Calculated properties

Si0.5Ge0.5(001)-2×1:H (termination intact outside the reaction site), band of the rock of GeH3 bonded to Si (mixed with the motion of the slab's own bonds; 4 modes per cell) at the reacting site after the step Ge2H6(g) → GeH3* + GeH3* (at the two atoms of one dimer (bare Si and bare Si)), 2.5 nm² surface cell by r²SCAN+rVV10 (remark: the product may have lower forms) -> harmonic wavenumber (intensity-weighted mean) 469 cm-1, harmonic wavenumber with D in place of H 385 cm-1
clean (100) surface of TiN, Cl atom (bonded to Ti of the surface) of reacted SiH3Cl (split into SiH3 (on N and Ti) and Cl (on Ti)), adsorbed at a surface density of 0.86 × 10¹⁴ per cm² by r²SCAN on r²SCAN+rVV10 geometries (remark: other products may be lower) -> Bader charge of Cl (ground state) -0.73 e, Bader charge of Cl (with the core hole, counting its charge) -0.04 e, adsorbate's gain of Bader electrons with the core hole (which overstates the charge transfer) 0.36
clean (001) face of HfO2 in the monoclinic phase, surface Hf atom (bonded to 5 O, and to 2 O of the adsorbate; 0.8 Å below the adsorbate-free surface's top heavy atom) beside reacted Si(OEt)4 (split into C6H15O3Si (on Hf and O) and C2H5O (on Hf)), adsorbed at a surface density of 0.95 × 10¹⁴ per cm² by PBEsol ΔSCF on r²SCAN+rVV10 geometries (remark: its lab check passed, but had no case like this; the surface is metastable, as it has a lower form; other products may be lower; less sure for a transition metal in a compound) -> core-level Hf 4f7/2 binding-energy shift (relative to the substrate's own line) 0.19 eV
reaction Cu(dmap)2* → Cu(CH3N(CH3)CH2C(CH3)O)(dmap)* + H* on Al/Cu-terminated θ-CuAl2(101), dmap: 1-dimethylamino-2-propoxide by r²SCAN+rVV10//rev-vdW-DF2 (remark: the same calculation in rev-vdW-DF2 missed its lab check; the barrier may be far too high, as the path may not begin at the reactant's lowest pose; it probably has a faster way to split) -> energy of the transition state relative to the gas-phase reactant -2.60 eV